DFT results

At the r2SCAN level, LaNiN (P4₂/mmc) shows a principal component of the electric field gradient at the lanthanum site of -13.0 ×10²¹ V/m², an asymmetry parameter of the electric field gradient at La of 0.00, a magnitude of e²qQ/h at the La site of 64.8 MHz, a highest ν_NQR(La) of 13.9 MHz, a principal component of the electric field gradient at the nickel site of -4.95 ×10²¹ V/m² and an asymmetry parameter of the electric field gradient at Ni of 0.29.